At the HSE06 ΔSCF on r2SCAN geometries level, substitutional nitrogen on the oxygen site adjacent to substitutional scandium on the magnesium site in MgO (charge 0, atom: Sc with 1 N at 2.00 Å and 5 O at 2.14 to 2.22 Å, part of the defect) (remark: such values missed their lab check, which had only other elements) shows a Sc 2p XPS chemical shift vs. Sc on the Mg site (q = +1) of -1.59 eV.